rhombohedral Sc2NiAlO6 (R3)
functional: optB88-vdW
magnetic moment per atom: 0.1 Bohr magnetons per atom

cubic CeSn (Pm-3m)
functional: BLYP
magnetic moment per atom: 0.6 Bohr magnetons per atom